First-principles data

Q: What does one-shot HSE06 on r²SCAN+rVV10 orbitals and geometries give for an unsupported (111) nanosheet comprising 8 cationic layers of m-HfO2 (P21/c) (lateral cell dimensions optimized, as-cut areas used, no adsorbates) (remark: not checked against measurements; the k-mesh can miss a band edge)?
A: The ionisation potential averaged over the two faces is 7.97 eV, the Eea averaged over the two sides is 2.33 eV and the calculated bandgap energy (counting any surface states) is 5.6 eV.

Task: estimate the r²SCAN+rVV10 result for a free-standing (100) film of 8 cation layers cut from polar orthorhombic (Pca21) Hf0.5Zr0.5O2 (polar axis c, Hf and Zr in alternate planes, bare) (remark: not checked against measurements; the k-mesh can miss a band edge).
Answer: ionization energy at the positive polar face 7.29 eV, ionisation energy I of the surface with negative bound charge 7.59 eV, electron affinity (EA) on the face with positive polarisation charge 3.50 eV, E_vac − E_CBM at the negative polar face 3.80 eV and calculated bandgap energy (counting any surface states) 3.8 eV

Task: estimate the r²SCAN+rVV10 result for an unsupported (011) nanosheet comprising 16 cationic layers of m-ZrO2 (P21/c) (unpassivated) (remark: the same calculation in HSE06 missed its lab check; the k-mesh can miss a band edge).
Answer: depth of the bulk valence band maximum below the average of the two surface vacuum levels 6.28 eV